Simulation summary

Formula; System; Method; Remark; Result
deprotonation of [Ni(C₂H₈N₂)(H₂O)₄]²⁺ in water to give [Ni(C₂H₈N₂)(OH)(H₂O)₃]⁺ and H⁺; ligand, in any protonation state: ethylenediamine; PBE0-D3(BJ)/SMD//B3LYP-D4 with no outer waters and a literature proton hydration energy; "the same calculation in ωB97M-V/SMD missed its lab check; the method's mean absolute error on like measurements is 4.1 log units"; dissociation constant (pKa, 25 °C) 13.9
alpha-germanium telluride; Zn-on-Ge substitution (Zn_Ge); DD-RSH-CAM; -; "dNN(Zn–Te) at q = 0 2.69 Å; displacement of Zn from the lattice site in charge state 0 0.45 Å"